Within PBEsol on HSE06 geometries, the nitrogen–nitrogen complex (N_O–N_O) in rutile tin(IV) oxide (charge +1, spin 1/2, about C1 symmetry, nucleus: Sn with 4 O at 1.96 to 2.08 Å and 2 N at 2.09 to 2.14 Å, 2.09 Å from the atom with the most spin) (remark: this charge is never the stable one; the isotropic part lacks core polarization) is found to have an a_iso(¹¹⁹Sn) of 233 MHz and a ¹¹⁹Sn dipolar hyperfine coupling T (A∥ = a_iso + 2T) of -16.5 MHz.